formula, space group, case, functional, result
tetragonal titanium gallium antimonide Ti₅GaSb₂, I4/mcm, -, r2SCAN, G 73 GPa; Young's modulus (Y) 185 GPa
monoclinic PSb₃Sn₂Zn₂, C2, -, r2SCAN, E_f -0.13 eV atom⁻¹
orthorhombic palladium indium antimonide Pd₄InSb(110), Pnma, -, r2SCAN, surface energy σ 1.02 J m-2
tetragonal rubidium zirconium telluride Rb₄ZrTe₄, P4₂/nmc, "gap: HSE06, wavelength: 589, thickness: 500", "r²SCAN with independent particles and HSE06's gap, at long wavelengths", index of refraction n(λ → ∞) at the independent-particle level 2.08; independent-particle birefringence Δn in the long-wavelength limit 0.024
HfRh3B, Pm-3m, (221) surface, r²SCAN+rVV10, surface energy σ 2.75 J m-2
double perovskite Ba₂CaO₆Te, -, -, evGW0 from r²SCAN, lowest direct quasiparticle bandgap at the evGW₀ level 6.32 eV
trigonal beryllium molybdenum oxide Be₃₅MoO₃₆, P3m1, -, r²SCAN0, calculated density 3.29 g/cm³; decomposition energy ΔEd (compound minus competing phases) 95 meV per atom
tetragonal hafnium zirconium carbide Hf₄ZrC₄(001), I4/m, -, the study of adsorption in HSE06 (starting from r²SCAN's structures), energy of adsorption of CO from the Heyd–Scuseria–Ernzerhof (HSE06) functional -3.052 eV
cubic copper chromium selenide Cu₃CrSe₄, P-43m, -, r2SCAN, G 18 GPa; Young's modulus (Y) 47 GPa
orthorhombic NbO₈Se₂Y, Cmce, -, HSE06, calculated energy gap 3.83 eV
NaNbS6, Cc, -, r2SCAN, atomic volume 21.6 Å³/atom
rhombohedral Ba₂₄Nb₁₅O₆₄Sb, R3m, -, r2SCAN, atomic volume 17.4 Å³/atom
NaInSn2, P212121, (001) surface, r2SCAN, ionization energy 3.89 eV
orthorhombic AgAsPtS₂, Cmc2₁, -, HSE06, calculated Eg (direct) 1.12 eV
monoclinic bismuth scandate(111), -, -, band alignment in G0W0 (on r²SCAN's bands), "IP (G0W0, most stable surface) 6.42 eV; E_vac − E_CBM (G0W0, most stable face) 2.24 eV"
cubic mercury cadmium sulfide HgCd₃S₄, P-43m, -, G₀W₀@r²SCAN, "calculated direct–fundamental quasiparticle gap difference (G₀W₀, electron–hole interaction neglected) 0.00 eV"